Calculated properties

rev-vdW-DF2 gives Pt(111) with adsorbed CH3CH(CH3)O (remark: this method missed its lab check) a ΔE_form with CH4, H2O and H2 gases as the energy reference of 2.23 eV.
RPBE//r2SCAN+rVV10 predicts that the etch reaction HfF4(s) + DME(g) → HfF4(DME)(g) (DME = 1,2-dimethoxyethane) of bulk solid phase of HfF4 (space group C2/c) (remark: only r2SCAN+rVV10 has a lab check's verdict) has an energy change of the overall reaction per etched atom of 0.00 eV.
r2SCAN gives one Sb interstitial in hydrogenated amorphous silicon carbide, a-SiC:H, at 42% H (net charge -1, mean of per-cell minimum-energy sites) (remark: the glass is a bond-switching model) a total magnetization of 0.0 Bohr magnetons.
HSE06 on r2SCAN geometries gives a Zn atom (with a share of the trapped electrons; neighbours O at 1.93, 1.99 and 2.15 Å; nearest metal Zn at 2.36 Å; 2.96 Å from the defect) at interstitial H (charge -1; as a hydroxyl; nearest metals Zn at 2.2 Å, Zn at 2.5 Å, Zn at 2.6 Å, In at 2.8 Å and In at 2.9 Å) in amorphous In-Zn mixed oxide with a molar In-to-Zn ratio of 1:2 (remark: such values missed their lab check; a learned potential made the glass; it may ionize in a larger cell; metals trap two of the electrons, and in HSE06 such forms are almost never as stable as charge +1) a ⁶⁷Zn quadrupolar coupling constant C_Q of 24.5 MHz and an asymmetry parameter η of the electric field gradient tensor of 0.50.
B2GP-PLYP-D3(BJ)//ωB97X-D3(BJ) gives the gas-phase dissociation LaPhCl2 → LaCl2 + Ph (remark: not checked against measurements) a BDE at 0 K of 3.42 eV.
PBEsol predicts that interstitial Cu in monoclinic HfO2 (space group P21/c) (charge +1) has an on-site force constant of Cu along the softest direction of 2.7 eV/Å², an on-site force constant of Cu along the intermediate principal axis of 11.6 eV/Å² and a maximum principal value of the onsite force-constant tensor Φii of the copper atom of 19.6 eV/Å².
LC-ωPBE-D3(BJ)/SMD//B3LYP-D4 predicts that the aqueous cleavage of the Ga-O bond of Ga(OH)2(H2O)-OIn(OH)2(H2O) (a cluster model of an oxide of In, Ga, Zn or Sn, such as IGZO or ITO) by oxalic acid (3 additional explicit waters, etchant concentration 1 mol/L, via initial coordination of the entering group to the metal) (remark: this method missed its lab check; includes the metal's uptake of water; the metal may hold too few waters; forms with a further bridge, which can be much lower, were left out) has a ΔG of the reactant complex vs. separated reactants (25 °C) of -40.6 kJ mol⁻¹, a first transition-state free energy referenced to the reactants at infinite separation (gallium–oxygen bond formation, 25 °C) of -32.5 kJ mol⁻¹, a ΔG(INT) relative to isolated reactants (bond unbroken, new metal-bound group other than H₂O, T = 25 °C) of -62.2 kJ mol⁻¹, a relative free energy of TS2 at 25 °C (Ga-O cleavage, separated reactants taken as zero) of -11.0 kJ mol⁻¹ and a Gibbs free energy of the product complex relative to the separated reactants at 25 °C of -40.2 kJ mol⁻¹.
ωB97M-V/SMD//B3LYP-D4 predicts that Si–O bond breaking by H2O in aqueous solution for Si(CF3)(OH)2–OSiH3, a cluster model of a low-k dielectric film or silane monolayer (associative mechanism, in pure water, 3 extra water molecules treated explicitly) (remark: this method missed its lab check) has an electronic energy change on forming the reactant complex from the isolated reactants of -46.2 kJ mol⁻¹, a TS1 electronic energy relative to the free reactants (Si-O bond forms) of -36.1 kJ mol⁻¹, an electronic energy of formation of the first intermediate (adduct) from the isolated reactants of -42.8 kJ mol⁻¹, an electronic energy of the second saddle point (H transfer) relative to the separated-reactant asymptote of -23.6 kJ mol⁻¹, an E_elec rel. to isolated reactants (2nd intermediate, adduct) of -23.9 kJ mol⁻¹ and an electronic energy of the third transition state (hydrogen transfer) with respect to the separated reactants of -18.3 kJ mol⁻¹.
TASK on r2SCAN geometries predicts that P-4m2 GaAlAs2 doped with 1.4×10²¹ cm⁻³ Cd (12.5% of the Al sites) (ordered alloy, periodically repeated neutral dopants, lattice constants fixed at the undoped r2SCAN values, no SOC) (remark: the same calculation in HSE06 missed its lab check) has a calculated doping-induced change in the separation of the host-like conduction and valence band edges of -0.134 eV.
HSE06-D3//r2SCAN+rVV10 predicts that NO on Si0.5Ge0.5(100) whose Si–Ge dimers carry OH on Si and H on Ge, alternating sides along the row (coverage 0.82 per nm², reacted: its N on 1 Ge and 1 Si, inserted into a surface bond, and in the surface 1 Ge-Si bond opened) (remark: not checked against measurements; one random arrangement of the alloy; other products may be lower) has a ΔE_ads, reactive, from the gas phase (exothermic < 0) of -1.32 eV.
r2SCAN+rVV10 gives the band of the Ge-N stretch of N bonded to two C and Ge (mixed with the skeletal bend at N bonded to two C and Ge; the higher in wavenumber of 2 such; one mode per cell) at the reacting site after the step Ge-H* + Hf(NEtMe)4 → Ge-NEtMe* + HfH(NEtMe)3 on H–Ge(100)(2×1) with one Ge–H bond per dimer atom (in-plane cell area of 1.3 nm²) (remark: the product may have lower forms) a harmonic vibrational frequency of 614 cm^-1 and a vibrational wavenumber in the harmonic approximation with hydrogen exchanged for deuterium of 547 cm^-1.
r2SCAN on r2SCAN+rVV10 geometries gives the adsorbed product of the step WCl5 → WCl4* + Cl* on uncovered (111) face of palladium (at a coverage of 0.95/nm²) (remark: the product may have lower forms) a Φ_(surface+adsorbate) of 5.46 eV.
r2SCAN + Landauer transport predicts that the (30-34)[1-210] symmetric tilt grain boundary of hcp Zr (remark: this method missed its lab check) has a specific resistance (resistance × area) of 3.01 fΩ m², an electron reflection coefficient R (mean) of 61.2 % and a conductance per area from the Landauer formula of 0.2030 ×10¹⁵ S/m².
harmonic transition-state theory on RPBE//rev-vdW-DF2 gives the reaction Si2H6* → SiH3SiH2* + H* on Rh(211) precovered with 1.7 hfac per nm² (1.78 nm² cell, hfac: hexafluoroacetylacetonate) (remark: the layer has a lower arrangement that the search missed; the search may have missed a lower arrangement of the layer; the saddle is mainly another motion than the bond's breaking) a log10 of the unblocked reaction probability per gas-surface encounter at 300 °C (no blocking by the layer) of -14.2.
r2SCAN on HSE06 geometries gives Hg on Ga's site in wurtzite GaN (space group P63mc) (charge +1, spin 1, about Cs symmetry, nucleus: Ga with 4 N at 1.93 to 1.94 Å, 1.94 Å from the atom with the most spin, mean of 2 alike) an e²qQ/h for ⁶⁹Ga of 9.07 MHz and a local spin population from Voronoi analysis of -0.004 electrons.
r2SCAN gives an extra O atom in amorphous Hf41Si11N48 (in one cell, at the most stable site, with nearby atoms Hf 2.13, Hf 2.18, Hf 2.21, Hf 2.34, Hf 2.35 Å away) (remark: a learned potential made the glass) a QTAIM charge on O of -1.35 e, an approximate volume change per added O atom of 6.4 Å3 and a max. host atom displacement (N moves most) of 0.94 Å.
RPBE//rev-vdW-DF2 gives the reaction H2* → 2 H* on Al-terminated RuAl(100) precovered with 3.7 N(CH3)2 per nm² (in-plane cell area 1.07 nm²) (remark: not checked against measurements; the layer rearranges into a lower form than its reference; the layer has a lower arrangement that the search missed) a ΔE_rxn (species adsorbed separately) of -0.14 eV.
G0W0@ωB97X-D3(BJ)//ωB97X-D3(BJ) predicts that gaseous CClI (name: chloroiodomethylene) (remark: not checked against measurements) has an electron binding energy of occupied level 8, numbered downward from the highest with degenerate levels taken together of 22.7 eV and an electron binding energy of occupied level 9, numbered downward from the highest with degenerate levels taken together of 27.6 eV.
HSE06 ΔSCF on r2SCAN geometries gives a pair made of Sc incorporated on the Zr sublattice and Ta incorporated on the Zr sublattice in monoclinic zirconium oxide (charge 0, atom: Sc with 7 O at 2.06 to 2.39 Å, part of the defect) (remark: such values missed their lab check, which had only other elements) a Sc 2p BE shift referenced to the scandium-on-zirconium defect with charge -1 of 0.26 eV.
HSE06 predicts that a pair made of Si incorporated on the Al sublattice and the N vacancy in aluminum nitride (AlN) (μ_tot(q = -2) = 0 μB, μ_tot(q = -3) = 1 μB) (remark: one charge is never the lowest (negative U); such values missed their lab check) has a Franck–Condon shift dFC in charge state -2, from the geometry of charge state -3 of 1.06 eV and a Franck–Condon shift dFC in charge state -3, from the geometry of charge state -2 of 1.11 eV.
PBEsol ΔSCF on r2SCAN+rVV10 geometries predicts that a Cl atom (bonded to Si, and to Zn of the surface) of intact adsorbed SiH2Cl2 on hydroxyl-terminated wurtzite ZnO(0001) with bridging OH at a surface density of 5.6 nm⁻² (at a coverage of 0.92/nm²) (remark: its lab check passed, but had no case like this; the slab has an unscreened polarization field; the slab's own field lowers the top's lines by roughly 0.2 eV against the substrate's; at best metastable, as a reacted form is lower; a bond of the surface opens) has a Cl 2p3/2 core ionization energy (relative to the vacuum level of the surface with no adsorbate, calibrated using one experimental peak) of 203.04 eV.
r2SCAN with HSE06 band edges gives interstitial Cu in Ga3AlP4 (space group P-43m) (an ordered alloy, with the pure elements as reservoirs) (remark: a lower state may be missing; not checked against measurements) a defect formation energy at mid-gap of 1.55 eV and an equilibrium charge state for a mid-gap Fermi level of 1 e.
PBEsol on HSE06 geometries gives Ni incorporated on the La sublattice in hexagonal lanthanum(III) oxide (space group P-3m1) (charge -2, spin 1/2, about C1 symmetry, nucleus: Ni with 3 O at 1.94 to 2.10 Å and 2 La at 3.00 to 3.02 Å, part of the defect and with the most spin) (remark: transition-metal guests' couplings missed their lab check; much of the isotropic part may be the PAW potential's error; the orbital term is left out, and may be large) a ⁶¹Ni isotropic hyperfine coupling constant a_iso of 7.00 MHz.
PBEsol gives Co (space group P63/mmc) (in shear on (10-10) along [-12-10], other stresses relaxed) a lowest Christoffel eigenvalue ρv² over all propagation directions at 10.5% shear strain of 32.3 GPa.